HSE06 predicts that In5AlP3Sb3 (Amm2) (with the lattice vectors of In5AlAs3Sb3) (remark: doubtful: a control may not isolate what it is meant to, or may not be quite as described) has a density of electronic states g(E) within roughly 0.4 eV on either side of the Fermi level of 0.316 states/eV per atom.
HSE06 gives Sc2ZrIn (P4/mmm) a lowest ω_opt(Γ) (< 0 if imaginary) of 110.9 cm-1.